Calculated properties

monoclinic TiCl3 in C2/c, No. 15, neutral Cl vacancy defect (site 1 of 3), Ti-rich limit, 32-atom supercell
functional: r2SCAN+D3(BJ)-ATM
formation energy: 0.63 eV

monoclinic In5As2Sb3 in Cm, No. 8
functional: HISS+SOC
calculated E_gap (HOMO-LUMO): 0.192 eV

rhombohedral PdFeLa2O6 in R-3, No. 148, (11-20) slab, film 8.5 angstroms in thickness
functional: DFT (PBEsol)
remark: not the ground state
ionization potential: 5.08 eV

monoclinic CrTi5N6 in C2/m, No. 12
functional: DFT (PBEsol)
remark: not the ground state
bulk modulus B0: 288 GPa

Ga4Al4Se7S in P3m1, neutral Ga vacancy (site 1 of 4), 48-atom cell
functional: rVV10
remark: doubtful: the moment doesn't fit the electron count, so bands are partly filled on this k-mesh
total spin magnetic moment of the cell: 0.625 μB
maximum site-projected spin moment: 0.042 μB

tetragonal Nb5Se4 in I4/m, No. 87, Pt substituting for Nb (12-fold site), x_Pt = 6.67%
functional: DFT (PBEsol)
DOS near EF (about ±0.4 eV): 0.537 states/eV per atom

SrPtAl6 in P4/mmm, Cu substituting for Pt, 1 in 4
functional: r2SCAN meta-GGA
DOS near EF (about ±0.4 eV): 0.261 states/eV per atom

tetragonal AuY2Si2 in P4/mbm, No. 127, (100) slab, film 10.2 angstroms in thickness
functional: r2SCAN meta-GGA
avg. NN distance rNN: 2.670 Å
film thickness measured between the outermost atomic centers: 9.040 Å
shortest interatomic distance d_min: 2.414 Å

hexagonal Co3Ta2Si in P6_3/mmc, No. 194, (10-10) slab, film 12.5 angstroms in thickness
functional: MACE-MPA-0 (machine-learned potential)
surface energy σ: 2.94 J/m^2

AuCu5Sn4Bi2 in P3m1
functional: r2SCAN meta-GGA
unit cell dimension a: 4.267 Å
unit cell dimension c: 15.46 Å

tetragonal SnIn2AgSr in I4mm, No. 107
functional: DFT (PBEsol)
atomic volume: 26.2 Å³/atom

YCuS2 in P212121, (001) surface, 18.5 Å film
functional: r2SCAN meta-GGA
surface energy σ: 0.61 J/m^2